DFT results

Within harmonic transition-state theory on RPBE//rev-vdW-DF2, cyclo[CCCCHCHCH](ads) → CCHCHCHCC(ads) on Ru(10-15) (remark: no saddle, as the path falls straight to the products) is found to have a log10 of the forward rate constant in s⁻¹ (200 °C) of 7.9, a log10 of the forward rate constant in s⁻¹ (300 °C) of 8.8, a log10 of the forward rate constant in s⁻¹ (400 °C) of 9.4 and a log10 of the backward rate constant in s⁻¹ (300 °C) of 0.9. Within harmonic transition-state theory on optB88-vdW//rev-vdW-DF2, the reaction Rh(chd)* → Rh* + chd* on Rh(111) (chd: 1,3-cyclohexadiene) (remark: the same calculation in rev-vdW-DF2 missed its lab check on barriers; DFT didn't follow the whole path) is found to have a log10 of the forward rate constant in s⁻¹ (200 °C) of 5.9, a log10 of the forward rate constant in s⁻¹ (300 °C) of 7.1, a log10 of the forward rate constant in s⁻¹ (400 °C) of 7.9 and a log10 of the backward rate constant in s⁻¹ (300 °C, per site at unit coverages) of 9.4. the formation of MoO* and (CH<sub>3</sub>)<sub>3</sub>CN* from MoO((CH<sub>3</sub>)<sub>3</sub>CN)* on the (111)-oriented Mo surface was studied in harmonic transition-state theory on RPBE//rev-vdW-DF2, where its log10 of the forward rate constant in s⁻¹ (200 °C) equals 0.6, its log10 of the forward rate constant in s⁻¹ (300 °C) equals 2.7, its log10 of the forward rate constant in s⁻¹ (400 °C) equals 4.2 and its log10 of the backward rate constant in s⁻¹ (300 °C, per site at unit coverages) equals 8.4.